DFT results

DFT-r2SCAN predicts that an O vacancy with added H and F near the interface of amorphous SiO2 on amorphous InGaZnO4 (model 2) (0.4 Å into the amorphous SiO2 from interface 1) (remark: one site in one model; one charge is only metastable; includes a wider rearrangement of the stack; its depth differs with its charge; the same calculation in HSE06 missed its lab check) has a trap energy E$_T$ − E$_V$ for the +2/0 transition, with respect to the a-InGaZnO$_4$ valence band of 2.21 eV. DFT-HSE06 predicts that an O-vacancy defect with NH added, near the a-Al$_2$O$_3$/a-InGaZnO$_4$ heterointerface (6.4 Å into the amorphous InGaZnO4 from interface 1) (remark: one site in one model; the glass itself may hold the carrier; the passivant doesn't stay bonded at the defect; includes a wider rearrangement of the stack; this method missed its lab check) has a trap energy E$_T$ − E$_V$ for the +4/0 transition, with respect to the a-InGaZnO$_4$ valence band of 1.98 eV.